DFT results

1. C10H18CaO5 (space group #2): r2SCAN+rVV10 mean Bader basin volume V_Bader of Ca 12.0 Å3, mean Bader basin volume V_Bader of H 6.4 Å3, mean Bader basin volume V_Bader of C 7.5 Å3, mean Bader basin volume V_Bader of O 16.5 Å3
2. LaPt3Al5 (space group Pnma): DFT-r2SCAN mean Bader basin volume V_Bader of La 21.1 Å3, mean Bader basin volume V_Bader of Pt 33.8 Å3, mean Bader basin volume V_Bader of Al 7.2 Å3